Task: estimate the SevenNet-l3i5 (machine-learned potential) result for orthorhombic TaTi$_3$O$_7$ (space group C222$_1$).
Answer: cell volume per atom 10.9 Å^3/atom

Task: estimate the MACE-MPA-0 (machine-learned potential) result for CuNiSn (space group P4/nmm).
Answer: bulk modulus B 99 GPa

Q: What does PET-MAD-S 1.6 (machine-learned potential) give for trigonal Cd$_2$HgSSe$_2$ (space group P3m1) (remark: without LO-TO splitting)?
A: The top zone-centre optical mode is 259 cm^-1.

Q: What does r²SCAN give for tetragonal SnCoAu$_2$S$_4$ (space group I-42m)?
A: The formation energy from the elements is -0.11 eV atom⁻¹.